{"compound": "Ca4Y3ScSe8", "space_group": "R-3m", "method": "DFT-r2SCAN", "wavelength (dip in reflectance) [nm]": 540, "reflectance (dip in reflectance) [%]": 6}
{"compound": "RbVF4", "space_group": "Cmmm", "method": "r2SCAN+U", "mean spins with what they induce (V) [μB]": 2}
{"compound": "Ba2Gd(BO3)2Cl", "space_group": "P21/m", "method": "DFT-r2SCAN", "mean Bader basin volume (Ba) [Å³]": 25.2, "mean Bader basin volume (Gd) [Å³]": 14.2, "mean Bader basin volume (B) [Å³]": 1.7, "mean Bader basin volume (O) [Å³]": 15.8, "mean Bader basin volume (Cl) [Å³]": 33.0}
{"compound": "C4H12AgNSe5", "space_group": "Cc", "method": "r2SCAN+rVV10 shifted to the HSE06 gap", "refractive index at long wavelengths": 2.17, "electronic permittivity": 4.69, "refractive index at 589 nm": 2.48, "birefringence at long wavelengths": 0.238, "birefringence at 589 nm": 0.682, "onset of direct absorption at 1 per μm [eV]": 2.00}
{"compound": "Ba3LaInS6", "space_group": "R-3c", "method": "r2SCAN+rVV10", "field gradient Vzz (Ba) [×10²¹ V/m²]": 4.74, "field gradient's asymmetry (Ba)": 0.47, "quadrupole coupling size (Ba) [MHz]": 27.1, "highest NQR line (Ba) [MHz]": 14.0, "field gradient Vzz (La) [×10²¹ V/m²]": -14.1, "field gradient's asymmetry (La)": 0.00}
{"compound": "Sb2O2S", "space_group": "P21/m", "method": "DFT-r2SCAN", "r2SCAN gap without the coupling [eV]": 2.44}
{"compound": "La5CoAu2", "space_group": "Pbam", "method": "DFT-r2SCAN", "unscreened plasma energy of free electrons [eV]": 2.25, "least unscreened plasma energy over polarisations [eV]": 1.81, "lowest plasmon [eV]": 11.17, "plasmonic quality −ε1/ε2 at 633 nm": 0.32, "sunlight absorbed by an opaque piece [%]": 38, "daylight through a 10 nm film [%]": 25}
{"compound": "BaBiAtO6", "space_group": "P312", "method": "DFT-HSE06", "calculated least direct gap [eV]": 3.17, "calculated band gap with spin-orbit coupling [eV]": 2.81, "calculated least direct gap with spin-orbit coupling [eV]": 2.81}
{"compound": "Mg2NbIr", "space_group": "F-43m", "method": "DFT-r2SCAN", "calculated least direct gap [eV]": 0.65, "calculated band gap with spin-orbit coupling [eV]": 0.52}
{"compound": "Mg4Pd3Pt", "space_group": "R-3m", "method": "DFT-r2SCAN", "absorption of a small sphere in water (400 to 700 nm) [μm²/μm³]": 28, "absorption of a small sphere in water (700 to 1350 nm) [μm²/μm³]": 3.5}
{"compound": "CrPt5Sb", "space_group": "P4/mmm", "method": "DFT-r2SCAN", "interband ε2 (0.5 eV)": 52, "interband ε2 (0.75 eV)": 40, "interband ε2 (1 eV)": 35, "interband ε2 (1.25 eV)": 39, "interband ε2 (1.5 eV)": 40, "interband ε2 (2 eV)": 32}
{"compound": "Nd3SbO7", "space_group": "Cmcm", "method": "r2SCAN shifted to the HSE06 gap", "refractive index at long wavelengths": 1.97, "electronic permittivity": 3.89, "refractive index at 589 nm": 2.01, "birefringence at long wavelengths": 0.019, "birefringence at 589 nm": 0.020, "Abbe number": 42}
{"compound": "ScMgTl2", "space_group": "P4/mmm", "method": "DFT-r2SCAN", "volume [Å³ per atom]": 22.8}
{"compound": "Ti5AlSn2", "space_group": "I4/mcm", "method": "DFT-r2SCAN", "states at Fermi level with spin-orbit coupling [per eV per atom]": 0.87}
{"compound": "MgNiCuIn", "space_group": "F-43m", "method": "DFT-r2SCAN", "electrons per atom (filled shells, Ni 3d)": 9.1, "band centre from the Fermi level (filled shells, Ni 3d) [eV]": -1.54, "electrons per atom (filled shells, Cu 3d)": 9.8, "band centre from the Fermi level (filled shells, Cu 3d) [eV]": -3.43, "electrons per atom (filled shells, In 5s)": 1.4, "band centre from the Fermi level (filled shells, In 5s) [eV]": -6.52}
{"compound": "L12 LuAl3", "method": "DFT-r2SCAN", "states at the Fermi level [per eV per atom]": 0.28}